DFT results

* TlTeS (P1): DFT (PBEsol) volume 28.7 Å³ per atom
* B5N4As (No. 82): HSE06 hybrid DFT calculated band gap 4.20 eV
* CoPtSi2 (Pmc21): DFT (PBEsol) lowest optical phonon at the zone centre (negative if imaginary) 92.27 cm⁻¹, electron-phonon coupling constant λ 0.285, electrons' mean free path at 300 K 7.947 nm
* MgRh2B2 (No. 139): DFT (PBEsol) resistivity at 300 K 14.6 μΩ cm
* Sc2IrAg (P4/mmm): DFT (PBEsol) resistivity at 300 K 18.8 μΩ cm
* Hg8S3Se5 (R3m): r2SCAN meta-GGA volume 28.2 Å³ per atom
* Sn3GeO8 (P-4m2): rigid-ion Morse (force field) volume 12.5 Å³ per atom
* Ta3Ag2Au (No. 12): HSE06 hybrid DFT density of states within about 0.4 eV of the Fermi level 0.622 states/eV per atom, shear modulus (Hill average) 63.17 GPa, Young's modulus (Hill average) 169.8 GPa, highest zone-centre vibration of the computed cell 174.9 cm⁻¹, energy of mixing from TaAu and TaAg in the P4/mmm structure -11.27 meV/atom, Poisson's ratio (Hill average) 0.344